{"formula": "CaNi5", "sg": "P6/mmm", "xc": "r²SCAN", "plasma frequency [eV]": 4.37, "rms Fermi velocity [×10⁵ m/s]": 3.38, "resistivity times mean free path [×10⁻¹⁶ Ω m²]": 10.6, "lowest plasma frequency [eV]": 4.20, "highest plasma frequency [eV]": 4.68, "resistivity times mean free path along best axis [×10⁻¹⁶ Ω m²]": 8.78}
{"formula": "MnOF", "sg": "P41212", "xc": "r²SCAN+U", "volume [Å³/atom]": 10.8}
{"formula": "ScRbFr2F6", "sg": "#225", "xc": "r²SCAN", "mean electron mass [m_e]": 0.42}
{"formula": "Li2CaPaF8", "sg": "I-4", "xc": "r²SCAN shifted to the HSE06 gap", "refractive index at 589 nm (across c)": 1.48, "refractive index at 589 nm (along c)": 1.51}
{"formula": "TaHfB4", "sg": "#71", "xc": "r²SCAN", "interband ε2 (3 eV)": 10, "interband ε2 (5 eV)": 9.5}
{"formula": "La6GeS5", "sg": "#12", "xc": "r²SCAN+rVV10", "interband ε2 (0.5 eV)": 13, "interband ε2 (0.75 eV)": 3.6, "interband ε2 (1 eV)": 1.9, "interband ε2 (1.25 eV)": 1.4, "interband ε2 (1.5 eV)": 2.0, "interband ε2 (2 eV)": 5.4}
{"formula": "RbTe6", "sg": "#15", "xc": "r²SCAN+rVV10", "energy of formation [eV/atom]": -0.31}
{"formula": "AgCo2Zr2", "sg": "#127", "xc": "r²SCAN", "permittivity at 633 nm (ε1)": 2.5, "permittivity at 633 nm (ε2)": 25}
{"formula": "Sn6Fe6Mg", "sg": "#191", "xc": "r²SCAN", "calculated band gap with spin-orbit coupling [eV]": 0.00}
{"formula": "CdCl6", "sg": "#2", "xc": "r²SCAN+rVV10", "calculated least direct gap [eV]": 2.71}
{"formula": "Al2Pt2Ca", "sg": "#139", "xc": "r²SCAN", "electrons per atom (filled shells, Pt 5d)": 9.2, "band centre from the Fermi level (filled shells, Pt 5d) [eV]": -3.93, "electrons per atom (filled shells, Al 3p)": 2.2, "band centre from the Fermi level (filled shells, Al 3p) [eV]": -4.05}
{"formula": "Al2Os2GdB", "sg": "#123", "xc": "r²SCAN", "states at the Fermi level per eV per atom of its element (Gd 5d)": 0.44, "states at the Fermi level per eV per atom of its element (Gd 4f)": 0.039, "states at the Fermi level per eV per atom of its element (Os 5d)": 0.50, "states at the Fermi level per eV per atom of its element (Al 3p)": 0.19, "states at the Fermi level per eV per atom of its element (B 2p)": 0.050}
{"formula": "InY7S5", "sg": "#63", "xc": "r²SCAN", "mean Bader charge (Y) [e]": 1.58, "mean Bader charge (In) [e]": -2.21, "mean Bader charge (S) [e]": -1.73}
{"formula": "Ru2NbHf", "sg": "#123", "xc": "r²SCAN", "interband ε2 (3 eV)": 23, "interband ε2 (5 eV)": 15}
{"formula": "Mn2MgGe4O12", "sg": "#5", "xc": "r²SCAN+U", "bulk over shear modulus": 2.14, "longitudinal sound speed [km/s]": 6.44, "transverse sound speed [km/s]": 3.46, "mean sound speed [km/s]": 3.86, "Debye temperature [K]": 503, "minimum lattice thermal conductivity [W/(m K)]": 1.4}
{"formula": "CdRb4Sb2", "sg": "#166", "xc": "r²SCAN+rVV10", "electrons per atom (filled shells, Sb 5p)": 4.6, "band centre from the valence band top (filled shells, Sb 5p) [eV]": -0.67}